DFT results

SrTa2Si4O14 in P21 / r2SCAN / volume: 14.2 Å³ per atom
Re4NiOs5 in Amm2 / r2SCAN / volume: 13.9 Å³ per atom